Calculated properties

At the PBEsol level, a neutral indium monovacancy (site 2 of 2) in ordered In0.75Al0.25N [Amm2] (32-atom cell, μi = μi(pure element)) shows a ΔEf of 6.19 eV.
According to r²SCAN, a nitrogen-on-selenium substitution in Ag3TeSe3Br [R3m] (1-in-12 replacement) has a unit cell dimension a of 8.032 Å, a c lattice constant of 11.65 Å, an average distance from the dopant site to its 4 nearest neighbors of 2.135 Å and a volume change per atom of -4.631 %.
According to r²SCAN, TbPtP [P-6m2] has a near-Fermi-level density of states (DOS, window half-width ≈ 0.2 eV) of 0.794 states/eV per atom, a mean carrier speed at the Fermi energy of 2.017 10⁵ m/s, a spin polarisation near the Fermi level of -55.96 % and a largest on-site spin moment of 6.010 Bohr magnetons.
According to HSE06, the (001) surface of K2CdSnS4 [I-42m] (13.4 Å film) has a theoretical band gap of 1.14 eV. In experiments on bulk K2CdSnS4 (monoclinic), the band gap is 2.2 eV.
According to r²SCAN, the (100) facet of BaPtGa [P4/nmm] (4.6 Å slab) (remark: doubtful) has a near-Fermi-level density of states (DOS, window half-width ≈ 0.2 eV) of 0.625 states/eV per atom.
At the HSE06+D3 level, an ultrathin sheet of Sc2CF2 [R-3m] (number of layers: 3) shows a mean nearest-neighbour (NN) spacing of 2.211 Å, a separation of the outermost nuclei along the surface normal of 19.27 Å and a mean interlayer d-spacing of 7.242 Å.
At the MACE-MPA-0 (machine-learned potential) level, a neutral Si vacancy in HfSn2SiO8 [I-4m2] (48-atom cell, from the pure elements) shows a ΔEf of 12.99 eV.
According to r²SCAN, a neutral silver monovacancy (10-fold site) in Ag5Ge2O6 [P-31m] (39-atom cell, μi = μi(pure element)) has a ΔEf of -0.45 eV.
According to HISS+SOC, the (110) surface of SrPbSe2 [P4/mmm] (12.3 Å film) (remark: doubtful: it includes the strain energy of another functional's geometry) has a surface energy per unit area of 0.25 J/m2.
At the r²SCAN+SOC level, a phosphorus-on-germanium substitution (site 2 of 7) in ordered Sn0.1875Ge0.4375Si0.375 [Cm] (1-in-14 replacement) (remark: doubtful) shows a near-Fermi-level density of states (DOS, window half-width ≈ 0.4 eV) of 0.155 states/eV per atom.
According to PET-MAD-S 1.6 (machine-learned potential), the (11-20) surface of FrPbCO3F [P-6m2] (13.5 Å film) (remark: doubtful: the cells may differ in a second way, such as a distortion that only some of them made, so their differences needn't come from the stated change) has a surface energy per unit area of 0.24 J/m2.
According to HSE06, the (010) facet of FeSbSe [P21/c] (12.1 Å slab) has a theoretical minimum direct band gap of 1.223 eV.
At the optB88-vdW level, a neutral gallium monovacancy in PtPdAgGa [P4mm] (32-site supercell) shows a near-Fermi-level density of states (DOS, window half-width ≈ 0.4 eV) of 0.275 states/eV per atom.
According to optB88-vdW, the (11-20) facet of CsYCdBr6 [P312] (10.7 Å slab) has an ionization potential of 6.93 eV.
According to LDA (VWN), U4ReOsAl6 [P-3m1] has a net magnetization of 0.59 μB/atom.
At the MS-B86bl level, a neutral copper interstitial in BaP2O4H4 [Ccce] (44-atom cell, μi = μi(pure element)) (remark: doubtful: it includes the strain energy of another functional's geometry) shows a ΔEf of 4.11 eV.
At the SG4 level, the (100) facet of HfZrMo [I4mm] (8.4 Å slab) (remark: doubtful: it includes the strain energy of another functional's geometry) shows a surface energy per unit area of 2.16 J/m2.
According to HSE06, Ba2MnAs2O8 [P-1] has a unit cell dimension a of 5.386 Å, a b of 5.934 Å and a c lattice constant of 7.167 Å.
According to TASK, a neutral In vacancy in SrCa2In2Ge [Cmcm] (36-atom cell) has a near-Fermi-level density of states (DOS, window half-width ≈ 0.4 eV) of 0.369 states/eV per atom.
According to r²SCAN, ilmenite-type MgGeO3 has a formation enthalpy of -2.40 eV atom⁻¹. Experiment gives MgGeO3 (phase not stated) a formation enthalpy of -1208.3 kJ/mol (298 K).
At the PBEsol level, a tantalum-on-copper substitution in Cu3Sn [P63/mmc] (1-in-18 replacement) shows a near-Fermi-level density of states (DOS, window half-width ≈ 0.4 eV) of 0.336 states/eV per atom.
At the vdW-DF-cx level, the (100) surface of MgZnSe2 [Pmn21] (4.1 Å film) shows an electron affinity of 3.09 eV.
At the r²SCAN+D3(BJ) level, an ultrathin sheet of TiP2O6F2 [P-3m1] (number of layers: 2) shows an ionization potential of 8.17 eV.
According to r²SCAN+rVV10, a neutral C interstitial in Ca2Cu4ZnGe3 [P-4m2] (30-atom cell) has a near-Fermi-level density of states (DOS, window half-width ≈ 0.4 eV) of 0.347 states/eV per atom.
At the r²SCAN level, a molybdenum-on-vanadium substitution in SrAgVO4 [P21/m] (1-in-4 replacement) shows a net spin magnetic moment per cell of 1 Bohr magnetons and a largest on-site spin moment of 0.357 Bohr magnetons.
At the HSE06 level, a gold-on-lead substitution in B1 PbS (1-in-16 replacement) shows a theoretical maximum bandgap in the neighbourhood of the Fermi energy of 0.877 eV and a theoretical occupied-unoccupied gap of 0.000 eV. Experiment gives undoped PbS (Fm-3m) a band gap of 0.41 eV (bulk).
According to PBEsol, the (100) facet of BaCuPS4 [I-4] (16.9 Å slab) has a theoretical band gap of 1.94 eV.
According to r²SCAN+SOC, Sc4C2SbTe [P-6m2] has a near-Fermi-level density of states (DOS, window half-width ≈ 0.2 eV) of 0.282 states/eV per atom.
According to GW (G₀W₀@PBE), Li2O [Fm-3m] has a theoretical minimum direct band gap of 7.650 eV.
At the DD-PBE0 level, a neutral aluminum monovacancy (next to 1 As and 3 P) in InAl3P3As [C2] (48-site supercell) shows a theoretical maximum bandgap in the neighbourhood of the Fermi energy of 0.781 eV, a theoretical occupied-unoccupied gap of 0.781 eV, a net spin magnetic moment per cell of 1 Bohr magnetons and a largest on-site spin moment of 0.182 Bohr magnetons.
At the HSE06 level, the (110) facet of TiMoC [I41md] (6.0 Å slab) shows an E_vac − EF of 3.30 eV.
At the HSE06 level, PdTl2Cl6 [Fm-3m] shows an average volume per atom of 27.7 Å3/atom.